Calculated properties

With GGA-PBE, we obtain for wurtzite mercury(II) sulfide (-2.4% strain applied along the [11-20] axis) a frequency of the lowest Γ-point optical mode (negative values denote imaginary frequencies) of 24.33 cm-1.
Calculations on Ta6Cr7 in R-3m with GGA-PBE yield a frequency of the lowest Γ-point optical mode (negative values denote imaginary frequencies) of 74.86 cm-1.
Calculations on cobalt monoselenide in P63/mmc with DFT-LDA yield a frequency of the lowest Γ-point optical mode (negative values denote imaginary frequencies) of 110.5 cm-1.
With GGA-PBEsol, we obtain for RuO2 in P42/mnm (at 9 GPa) a frequency of the lowest Γ-point optical mode (negative values denote imaginary frequencies) of 159.3 cm-1.